DFT results

When Sr2BaCaMg2P2As2 (Cm) is calculated with r2SCAN, the CBM effective mass is 0.41 m_0.
We ran PBEsol on Cs2Na2HgSb2 (R-3m) and found that its computed smallest direct gap is 0.814 eV.
We ran PET-OMat-S (machine-learned potential) on BaSr3Ga4In4 (Pm) and found that its minimum optical phonon frequency ω_min at the Γ point (imaginary modes negative) is 53.23 cm⁻¹.
When NbRuIrCo (Pmmm) is calculated with SCAN, the formation energy is -0.32 eV/atom.
When Zr2Pt2GaSb (I-42d) (at 1 GPa) is calculated with PET-MAD-S 1.6 (machine-learned potential), the V/N is 20.6 Å^3/atom.
When MgY2Li (P4mm) is calculated with r2SCAN (remark: doubtful), the phonon-induced electrical resistivity parallel to the basal plane at 300 K is 145.9 uOhm cm, the ρc (phonon-limited, 300 K) is 242.5 uOhm cm, the electron-phonon interaction constant lambda is 1.373 and the electron MFP at 300 K is 1.253 nm.
We ran LDA on Mg2Zn3CdSe2Te4 (C2) and found that its reciprocal of the direction-averaged inverse hole effective mass is 0.231 m_0.
When Hg5BeSe2Te4 (P3m1) is calculated with MACE-MPA-0 (machine-learned potential), the minimum optical phonon frequency ω_min at the Γ point (imaginary modes negative) is 17.03 cm⁻¹.
When AuGe2SiP4 (Fmm2) is calculated with HSE06, the computed Eg is 0.00 eV.
When MgAl5 (P-62m) is calculated with PBEsol, the density is 2.569 g/cm^3, the mean nearest-neighbor separation is 2.871 Å, the lattice constant a is 5.007 Å, the lattice constant c is 4.739 Å and the mean bond length between the Al site and its 12 nearest neighbours is 2.892 Å.
When Nb3W2V (P4/mmm) is calculated with r2SCAN+SOC, the computed Eg is 0.00 eV.
We ran DD-RSH-CAM on Sn2PtSe6 (P-31m) (under biaxial strain of +1.5% in the (0001) plane, other dimensions fixed) and found that its computed smallest direct gap is 1.689 eV.
When ZrHfNiSi3 (Amm2) is calculated with WC, the computed Eg is 0.00 eV.
When HfZrTiSSe5 (P1) is calculated with r2SCAN+D3(BJ), the density is 5.763 g/cm^3, the mean nearest-neighbor separation is 2.540 Å, the lattice constant a is 6.103 Å, the b lattice parameter is 6.364 Å, the lattice constant c is 6.373 Å and the mean nearest-neighbour (NN) distance of hafnium for a coordination number of 6 is 2.634 Å.
When SiP (P63mc) is calculated with RPA@r2SCAN, the formation energy is 0.11 eV/atom. As measured, SiP (Cmc21) has a formation enthalpy of -0.325 eV/atom.
When Al2O3 (Cmc21) (+1% isotropic strain within the (001) plane) is calculated with PBEsol, the minimum optical phonon frequency ω_min at the Γ point (imaginary modes negative) is 157.0 cm⁻¹, the lattice thermal conductivity at 300 K, averaged over x, y and z is 29.03 W m⁻¹ K⁻¹ and the lattice thermal conductivity (κxx + κyy + κzz)/3 at 300 K with one isotope per element is 29.07 W m⁻¹ K⁻¹. Experimentally, unstrained Al2O3 (alumina) has a thermal conductivity of 35 W/(m K).
We ran r2SCAN on IrPt3 (Pmmm) and found that its computed Eg is 0.00 eV.
We ran MACE-MPA-0 (machine-learned potential) on AlGa3N2Sb2 (P3m1) and found that its elastic stiffness constant C44 is 1.97 GPa and its ν_VRH is 0.394.
When TaNbV2Al2 (Imm2) is calculated with HSE06, the V/N is 15.4 Å^3/atom.
We ran r2SCAN+rVV10 on Sr2Cu2CdO2Se2 (I4/mmm) and found that its computed smallest direct gap is 1.235 eV.
When NiZnSi (Imma) is calculated with PBEsol, the computed Eg is 0.00 eV.
When MoSiGe (P3212) (9 GPa) is calculated with optB88-vdW (remark: doubtful: the gap is so narrow that the bands may be crossed or inverted), the computed smallest direct gap is 0.396 eV.
When CsISO2 (Cm) is calculated with LDA, the computed Eg is 2.49 eV.
We ran PBEsol on LiO2Cl (Cmcm) and found that its formation energy is -0.76 eV/atom.
When TaCu2Al (P4/mmm) (same cell size and shape as TaCo2Al) is calculated with MGGAC, the average Fermi velocity is 6.300 10⁵ m/s.
When ScTa5 (Cmmm) is calculated with PBEsol (remark: without LO-TO splitting), the highest-frequency Γ mode without LO–TO splitting is 229 cm⁻¹.
When cristobalite-type PNO (I212121) (-0.8% uniaxial strain parallel to [100]) is calculated with PET-OMat-S (machine-learned potential), the V/N is 12.9 Å^3/atom.
When CrNb2CN2 (Immm) (-3% isotropic strain within the (010) plane) is calculated with r2SCAN, the V/N is 9.9 Å^3/atom.
When Ca2VAsO7 (Cm) (+1% uniaxial strain parallel to [100]) is calculated with r2SCAN (remark: without LO-TO splitting), the highest-frequency Γ mode without LO–TO splitting is 931 cm⁻¹.
When NiSi (P63/mmc) is calculated with HSE06, the electronic density of states near the Fermi level (within about 0.2 eV) is 0.330 states/eV per atom and the average Fermi velocity is 9.497 10⁵ m/s.
When SrCa2SSe2 (Immm) (-1.2% isotropic strain within the (001) plane) is calculated with r2SCAN+D3(BJ), the average high-frequency dielectric constant is 4.845 and the orientationally averaged refractive index in the long-wavelength limit is 2.201.
We ran PBEsol on MgCdHgZnTe4 (Pm) and found that its V/N is 32.4 Å^3/atom.